gaseous HfEt(NMe2)3, name: tris(dimethylamido)(ethyl)hafnium
functional: binary-encounter-Bethe (BEB) theory on G0W0 levels//ωB97X-D3(BJ)
remark: not checked against measurements
total electron ionization cross section at 70 eV: 38.2 Å²
total electron ionization cross section at 100 eV: 36.9 Å²
total electron ionization cross section at 200 eV: 29.0 Å²
total electron ionization cross section at 500 eV: 16.9 Å²
total electron ionization cross section at 1000 eV: 10.2 Å²

gaseous AsH2Ph, name: phenylarsine
functional: binary-encounter-Bethe (BEB) theory on G0W0 levels//ωB97X-D3(BJ)
remark: not checked against measurements
total electron ionization cross section at 70 eV: 18.9 Å²
total electron ionization cross section at 100 eV: 18.0 Å²
total electron ionization cross section at 200 eV: 13.9 Å²
total electron ionization cross section at 500 eV: 7.97 Å²
total electron ionization cross section at 1000 eV: 4.79 Å²

gaseous ReBr3, name: rhenium tribromide
functional: binary-encounter-Bethe (BEB) theory on G0W0 levels//ωB97X-D3(BJ)
remark: not checked against measurements
total electron ionization cross section at 70 eV: 18.4 Å²
total electron ionization cross section at 100 eV: 17.3 Å²
total electron ionization cross section at 200 eV: 13.1 Å²
total electron ionization cross section at 500 eV: 7.38 Å²
total electron ionization cross section at 1000 eV: 4.41 Å²

gaseous W(tBu)Cl5, name: (tert-butyl)pentachlorotungsten
functional: binary-encounter-Bethe (BEB) theory on G0W0 levels//ωB97X-D3(BJ)
remark: not checked against measurements
total electron ionization cross section at 70 eV: 34.5 Å²
total electron ionization cross section at 100 eV: 33.1 Å²
total electron ionization cross section at 200 eV: 25.6 Å²
total electron ionization cross section at 500 eV: 14.7 Å²
total electron ionization cross section at 1000 eV: 8.83 Å²

gaseous B(iPr)3, name: triisopropylborane
functional: binary-encounter-Bethe (BEB) theory on G0W0 levels//ωB97X-D3(BJ)
remark: not checked against measurements
total electron ionization cross section at 70 eV: 29.4 Å²
total electron ionization cross section at 100 eV: 28.3 Å²
total electron ionization cross section at 200 eV: 22.1 Å²
total electron ionization cross section at 500 eV: 12.8 Å²
total electron ionization cross section at 1000 eV: 7.71 Å²

gaseous CCl, name: chloromethylidyne radical
functional: binary-encounter-Bethe (BEB) theory on G0W0 levels//ωB97X-D3(BJ)
remark: not checked against measurements
total electron ionization cross section at 70 eV: 5.17 Å²
total electron ionization cross section at 100 eV: 5.00 Å²
total electron ionization cross section at 200 eV: 3.91 Å²
total electron ionization cross section at 500 eV: 2.26 Å²
total electron ionization cross section at 1000 eV: 1.36 Å²

gaseous CH2FCHF, name: 1,2-difluoroethyl radical
functional: binary-encounter-Bethe (BEB) theory on G0W0 levels//ωB97X-D3(BJ)
remark: not checked against measurements
total electron ionization cross section at 70 eV: 6.75 Å²
total electron ionization cross section at 100 eV: 7.03 Å²
total electron ionization cross section at 200 eV: 6.16 Å²
total electron ionization cross section at 500 eV: 3.91 Å²
total electron ionization cross section at 1000 eV: 2.45 Å²

gaseous CF2I2, name: difluorodiiodomethane
functional: binary-encounter-Bethe (BEB) theory on G0W0 levels//ωB97X-D3(BJ)
remark: not checked against measurements
total electron ionization cross section at 70 eV: 13.8 Å²
total electron ionization cross section at 100 eV: 13.3 Å²
total electron ionization cross section at 200 eV: 10.4 Å²
total electron ionization cross section at 500 eV: 6.14 Å²
total electron ionization cross section at 1000 eV: 3.73 Å²

gaseous RhMeCl, name: chloro(methyl)rhodium
functional: binary-encounter-Bethe (BEB) theory on G0W0 levels//ωB97X-D3(BJ)
remark: not checked against measurements
total electron ionization cross section at 70 eV: 13.9 Å²
total electron ionization cross section at 100 eV: 13.4 Å²
total electron ionization cross section at 200 eV: 10.7 Å²
total electron ionization cross section at 500 eV: 6.29 Å²
total electron ionization cross section at 1000 eV: 3.82 Å²

gaseous IrH(CO)2, name: dicarbonylhydridoiridium
functional: binary-encounter-Bethe (BEB) theory on G0W0 levels//ωB97X-D3(BJ)
remark: not checked against measurements
total electron ionization cross section at 70 eV: 13.7 Å²
total electron ionization cross section at 100 eV: 13.5 Å²
total electron ionization cross section at 200 eV: 11.1 Å²
total electron ionization cross section at 500 eV: 6.73 Å²
total electron ionization cross section at 1000 eV: 4.13 Å²

gaseous PtBr4, name: platinum tetrabromide
functional: binary-encounter-Bethe (BEB) theory on G0W0 levels//ωB97X-D3(BJ)
remark: not checked against measurements; a ground state's spin is unsure
total electron ionization cross section at 70 eV: 23.5 Å²
total electron ionization cross section at 100 eV: 22.1 Å²
total electron ionization cross section at 200 eV: 16.8 Å²
total electron ionization cross section at 500 eV: 9.58 Å²
total electron ionization cross section at 1000 eV: 5.73 Å²

gaseous AsMe2(OtBu), name: (tert-butoxy)dimethylarsine
functional: binary-encounter-Bethe (BEB) theory on G0W0 levels//ωB97X-D3(BJ)
remark: not checked against measurements
total electron ionization cross section at 70 eV: 24.2 Å²
total electron ionization cross section at 100 eV: 23.4 Å²
total electron ionization cross section at 200 eV: 18.3 Å²
total electron ionization cross section at 500 eV: 10.7 Å²
total electron ionization cross section at 1000 eV: 6.43 Å²

gaseous Pt(CO)2(NMe3), name: dicarbonyl(trimethylamine)platinum
functional: binary-encounter-Bethe (BEB) theory on G0W0 levels//ωB97X-D3(BJ)
remark: not checked against measurements
total electron ionization cross section at 70 eV: 25.3 Å²
total electron ionization cross section at 100 eV: 24.9 Å²
total electron ionization cross section at 200 eV: 20.2 Å²
total electron ionization cross section at 500 eV: 12.1 Å²
total electron ionization cross section at 1000 eV: 7.41 Å²

gaseous SnHI2, name: hydridodiiodotin
functional: binary-encounter-Bethe (BEB) theory on G0W0 levels//ωB97X-D3(BJ)
remark: not checked against measurements
total electron ionization cross section at 70 eV: 15.7 Å²
total electron ionization cross section at 100 eV: 14.1 Å²
total electron ionization cross section at 200 eV: 9.99 Å²
total electron ionization cross section at 500 eV: 5.38 Å²
total electron ionization cross section at 1000 eV: 3.14 Å²

gaseous PPhCl2, name: dichloro(phenyl)phosphine
functional: binary-encounter-Bethe (BEB) theory on G0W0 levels//ωB97X-D3(BJ)
remark: not checked against measurements
total electron ionization cross section at 70 eV: 24.0 Å²
total electron ionization cross section at 100 eV: 23.0 Å²
total electron ionization cross section at 200 eV: 17.8 Å²
total electron ionization cross section at 500 eV: 10.2 Å²
total electron ionization cross section at 1000 eV: 6.16 Å²